rev-vdW-DF2 gives PdSiS3 [C2/m] a median optical excitation energy of 4.395 eV. r2SCAN0 predicts that Co3RhAs4P4 [P1] has a median optical excitation energy of 4.946 eV. rev-vdW-DF2 predicts that HfZrS4 [C2/c] has a median optical excitation energy of 3.527 eV. DD-r2SCANH gives B4C2SeS [I-4] a median optical excitation energy of 8.086 eV. HSE06 gives K2Au4AsPSe8 [P222] a median optical excitation energy of 5.301 eV. HSEsol predicts that InGaO3 [P61] has a median optical excitation energy of 10.33 eV. PBEsol gives Al3PAs2 [I-4m2] a median optical excitation energy of 4.325 eV. HSE06 predicts that Li5CuO4 [C2/m] has a median optical excitation energy of 6.607 eV. PBEsol gives LuTaO4 [I41/a] a median optical excitation energy of 8.445 eV. HSE06 gives In5SbP2S3 [Pmm2] a median optical excitation energy of 5.123 eV and an energy of mixing ΔE_mix (reference states: In5Sb3S3 and In5P3S3, both in space group Pmm2) of 15.76 meV atom⁻¹. HSE06 predicts that Cs2Rb4Au6Sb3As [Pm] has a median optical excitation energy of 3.497 eV. B1WC predicts that CdAl4Sb4Se [Cm] has a median optical excitation energy of 4.423 eV. r2SCAN predicts that CaMg2V2O8 [R3m] has a median optical excitation energy of 7.277 eV. mBJ gives CsSr2BiO5 [Immm] a median optical excitation energy of 9.087 eV. rev-vdW-DF2 predicts that CaMgTe2Mo2O12 [P-4] has a median optical excitation energy of 6.546 eV and an energy of mixing ΔE_mix (reference states: MgTeMoO6 and CaTeMoO6, both in space group P21212) of -1.805 meV atom⁻¹. mBJ gives Cu2HgSiSe2Te2 [Aem2] a median optical excitation energy of 3.709 eV.